First-principles data

Calculations on Br trapped at a vacancy of Rh in RhSi in Pnma (Br next to 6 Si and 1 Rh, including the vacancy's formation, Br taken from Br2 gas, removed Rh referred to the pure element) with RPBE on rescaled r²SCAN geometries (remark: not checked against measurements) yield a solution energy without ZPE correction of 5.09 eV and a solution energy E_sol with r²SCAN ZPE of 5.12 eV.